{"formula": "gold gallium telluride AuGa5Te8", "sg": "P-42m, No. 111", "xc": "r2SCAN", "direction-averaged hole mass mh (harmonic mean) [mₑ]": 0.601}
{"formula": "BaHfS3", "sg": "R-3c", "xc": "PBEsol", "direction-averaged hole mass mh (harmonic mean) [mₑ]": 0.294}
{"formula": "ordered LuCl1.5I1.5", "sg": "P-6, No. 174", "xc": "HSE06", "remark": "doubtful", "direction-averaged hole mass mh (harmonic mean) [mₑ]": 0.445}
{"formula": "Sr2SnBi2", "sg": "Cmc21", "xc": "TASK", "direction-averaged hole mass mh (harmonic mean) [mₑ]": 0.263}
{"formula": "InPSSe3", "sg": "P1, No. 1", "xc": "PBEsol", "direction-averaged hole mass mh (harmonic mean) [mₑ]": 0.651, "GH [GPa]": 11.53, "Hill Young's modulus EH [GPa]": 29.14, "Poisson's ratio from the Hill-averaged bulk and shear moduli": 0.264, "polycrystalline P-wave velocity [km/s]": 2.873}
{"formula": "ordered Cs1.5Na1.5P", "sg": "R-3m, No. 166", "xc": "PBEsol+D3", "direction-averaged hole mass mh (harmonic mean) [mₑ]": 1.487}
{"formula": "Cl2ORb4", "sg": "I4/mmm, No. 139", "xc": "LDA", "remark": "doubtful: the gap is so narrow that the bands may be inverted", "direction-averaged hole mass mh (harmonic mean) [mₑ]": 0.875}
{"formula": "potassium lanthanum oxide KLaO2", "sg": "P63/mmc, No. 194", "xc": "optPBE-vdW", "remark": "doubtful", "direction-averaged hole mass mh (harmonic mean) [mₑ]": 1.905}
{"formula": "calcium niobium oxide Ca2Nb2O7", "sg": "C2/m, No. 12", "xc": "PBEsol", "remark": "doubtful", "direction-averaged hole mass mh (harmonic mean) [mₑ]": 1.772}
{"formula": "ordered Mg0.4Cd0.4Hg0.2Se", "sg": "Imm2, No. 44", "xc": "TASK", "direction-averaged hole mass mh (harmonic mean) [mₑ]": 0.489}
{"formula": "Fe2Al3Ga", "sg": "C2", "xc": "r2SCAN", "direction-averaged hole mass mh (harmonic mean) [mₑ]": 0.277, "maximum zone-centre phonon frequency ω_max of the modelled cell [cm⁻¹]": 493.9, "mixing energy relative to FeAl2 and FeGa2 in the Fddd structure [meV/atom]": -7.701}
{"formula": "barium magnesium calcium selenide Ba2MgCaSe4", "sg": "P2/m, No. 10", "xc": "r2SCAN", "direction-averaged hole mass mh (harmonic mean) [mₑ]": 0.448}